optB88-vdW//rev-vdW-DF2 gives the reaction CCCC* → 2 C2* on Ni-terminated δ-Ni2Si(100) (axes b < a < c) (remark: not checked against measurements) a ΔE of reaction with adsorbates at infinite separation of -0.07 eV. rev-vdW-DF2 predicts that NH* → H* + N* on Si-terminated CoSi$_2$(111) (remark: not checked against measurements; the surface itself rearranges) has a ΔE of reaction with adsorbates at infinite separation of 0.59 eV. RPBE//r2SCAN+rVV10 gives the etch step *PtO + *O → PtO2(g) (the Pt is an adatom, and takes O from the terrace) on O-covered Pt(111) (3.7 O atoms per nm² on the terrace) (lateral cell area of 1.07 nm²) (remark: not checked against measurements; its electronic state is in doubt; the path was followed in a higher electronic state) a ΔE$_r$ for forming the adsorbed products, before they desorb of -0.57 eV and an energy of the desorbed gaseous product relative to its adsorbed state of 0.65 eV. rev-vdW-DF2//r2SCAN+rVV10 gives the reaction triazole → C2H2N3* + H* (by C-H scission; triazole = 1,2,4-triazole) on bare Ru(0001) slab (lateral cell area: 1.01 nm²) (remark: not checked against measurements) an annealed-surface reaction energy, separated reactants to adsorbed products of -2.05 eV. r2SCAN+rVV10 predicts that the reaction O-H* + Ru(EtCp)(NC4H4) → O-Ru(EtCp)* + pyrrole (Ru(EtCp)(NC4H4) = (ethylcyclopentadienyl)(pyrrolyl)ruthenium) on amorphous MoO3 with 4.1 OH per nm² (a model of molybdenum's native oxide) (1.46 nm² cell) (remark: not checked against measurements; one patch of a glass that a learned potential made) has a reaction energy to the fully separated products, referenced to the separated reactants of -0.79 eV. r2SCAN+rVV10//rev-vdW-DF2 gives SiH$_2$I* → SiH$_2$* + I* on the Si-terminated C54-TiSi$_2$(111) surface (remark: not checked against measurements) a ΔE of reaction with adsorbates at infinite separation of -0.23 eV. optB88-vdW//rev-vdW-DF2 gives the dissociation step *CHNH$_2$ → *NH$_2$ + *CH on the (321) facet of Mo (remark: not checked against measurements) a ΔE of reaction with adsorbates at infinite separation of -1.64 eV. optB88-vdW//rev-vdW-DF2 predicts that the reaction Rh(Me-amd)* + O* → Rh(CH3NC(CH3)NCH2)* + OH* on Rh(111) (Me-amd: N,N'-dimethylacetamidinate) (remark: this method puts whole depositions too far uphill) has a ΔE of reaction with adsorbates at infinite separation of 0.06 eV. rev-vdW-DF2 on r2SCAN+rVV10 geometries gives the reaction Zr-O + H2O → Zr-OH + H-O of one molecule with one Zr-O bond in glassy ZrSiO$_4$ (single reaction site chosen for low E$_{product}$, 2.02 Å bond, first shell of attacked Zr: 6 O, of leaving O: 3 Zr, θ at O = 92° and 159° relative to the bond) (remark: the same calculation in r2SCAN+rVV10 missed its lab check on reaction energies; a learned potential made the glass; other bonds change too; the search is unsure in glasses with a metal; the attacked bond doesn't fully break) a ΔE$_{rxn}$ (vs. free molecule + empty glass, negative = favourable) of -1.31 eV. r2SCAN+rVV10 gives the reaction O-H* + WCl5 → O-WCl4* + HCl on amorphous HfO$_2$ with 6.7 OH per 100 Å² of surface (lateral cell area: 1.19 nm²) (remark: not checked against measurements; one patch of a glass that a learned potential made) an annealed-surface reaction energy, separated reactants to separated products of -2.33 eV. r2SCAN+rVV10 predicts that the reaction Si-O + H2O → Si-OH + H-O of one molecule with one Si-O bond in Si$_{22}$C$_{22}$O$_{33}$H$_{66}$ supercell representing low-k OSG (SiCOH) with one terminal methyl per Si (for cleavage of one 1.65 Å bond chosen for its low transition- and final-state energies, with attack on Si bound to 3 O and 1 C, the leaving O bridging 2 Si at 128°) (remark: this method missed its lab check on reaction energies; the glass is a bond-switching model) has a ΔE$_{rxn}$ (vs. free molecule + empty glass, negative = favourable) of -0.59 eV. r2SCAN+rVV10//rev-vdW-DF2 gives the reaction CpH* → (Cp)* + H* on Al-terminated γ-TiAl(110) (remark: not checked against measurements; the slab's lower magnetic state isn't used) a ΔE of reaction with adsorbates at infinite separation of -0.64 eV. rev-vdW-DF2//r2SCAN+rVV10 predicts that the etch step (*Si)3Si(OH) + HCl(g) → (*Si)3SiCl + H2O(g) (HCl replacing OH) on OH/Si(111) at 1 ML coverage (one OH on every topmost Si) (periodic slab with a lateral area of 1.15 nm²) (remark: not checked against measurements) has an E$_{rxn}$ (non-interacting products minus non-interacting reactants) of -0.22 eV, an energy of reaction from infinitely separated reactants to surface-bound products prior to desorption of -0.44 eV and an energy required to desorb the volatile reaction product of 0.22 eV. ωB97M-V//r2SCAN+rVV10 predicts that the reaction O-[C3H9Si]* + Hf(MeCp)2Me(OMe) → O-Hf(MeCp)2(OMe)* + [C3H9Si]Me (Hf(MeCp)2Me(OMe) = methoxo(methyl)bis(methylcyclopentadienyl)hafnium) at a full inhibitor layer of (dimethylamino)trimethylsilane (bound by SiMe3(NMe2) + H* → SiC3H9* + C2H7N; 2.8 per nm²), less one molecule per cell, on amorphous SiO$_2$ with 4.1 OH per 100 Å² of surface (lateral cell area: 1.45 nm²) (remark: not checked against measurements; one patch of a glass that a learned potential made; the separated products may be too high; the slab has a lower form) has a reaction energy to the fully separated products, referenced to the separated reactants of -0.45 eV. r2SCAN+rVV10 predicts that the reaction Si-O + H2S → Si-SH + H-O of one molecule with one Si-O bond in organosilicate glass (SiCOH) with two methyl groups to three Si (modelled as Si27C18O45H54) (mean over 3 typical bonds) (remark: this method missed its lab check on reaction energies; the glass is a bond-switching model) has a ΔE$_{rxn}$ (vs. free molecule + empty glass, negative = favourable) of 0.76 eV. r2SCAN+rVV10//rev-vdW-DF2 predicts that the cleavage of one Al–Cl bond in adsorbed Al(CH$_3$CH(CH$_2$)CH$_3$)Cl$_2$ to give adsorbed Al(CH$_3$CH(CH$_2$)CH$_3$)Cl and Cl on Al-terminated RuAl(100) (remark: this method puts whole depositions too far uphill) has a ΔE of reaction with adsorbates at infinite separation of 0.63 eV.